First-principles data

SevenNet-0 (machine-learned potential) gives rhombohedral Pb4S2SeTe (R3m, No. 160) (R3m configuration, 20% heteroatomic pairs) a mean atomic volume of 29.8 Å³/atom.